Calculated properties

| formula | symmetry | case | method | remark | result |
|---|---|---|---|---|---|
| slab model of the orthorhombic Pca21 HfO2 (001) surface (free-standing, 6 cation layers) | - | c as the polar axis, biaxial strain of -1.5%, OH⁻/H⁺ adsorbed on the positive/negative polar surfaces, 1 each per 25 Å² | LDA on r²SCAN+rVV10 geometries | not checked against measurements; rough, as the bare film leaves this phase | total-energy change per pair of compensating surface charges, relative to the bare film, with H2O consumed (negative if favored) -1.520 eV |
| F_O in low-density a-InGaZnO4 (5.24 g/cm³) | - | in place of an O atom that was bonded to Ga at 1.84 and 1.84 Å and Zn at 2.04 Å, Fermi level at the bottom of the conduction band, with 1/2 F2 and 1/2 O2 as references | HISS | a learned potential made the glass; not checked against measurements; one site in one model | E^f (q = +1) -0.04 eV |
| WSi2 (tungsten disilicide) | I4/mmm | randomly distributed B_Si substitutional defects, Si-site fraction 5%, overall site fraction 3.2/100 | DFT (PBEsol) | - | typical B–B NN distance 5.11 Å; typical nearest-neighbor distance from B to W 2.49 Å; typical nearest-neighbor distance from B to Si 2.42 Å; typical W–W NN distance 3.18 Å; typical nearest-neighbor distance from W to Si 2.59 Å; typical Si–Si NN distance 2.59 Å |
| gaseous FeI2(CO)2 | - | name: dicarbonyldiiodoiron | ωB97M-V//ωB97X-D3(BJ) | a ground state's spin is unsure | contribution of iron 3d atomic orbitals to the molecular orbital that loses an electron on vertical ionization 89 %; contribution of carbon 2p atomic orbitals to the molecular orbital that loses an electron on vertical ionization 5 %; rms radius of the hole orbital for vertical ionization 1.1 Å |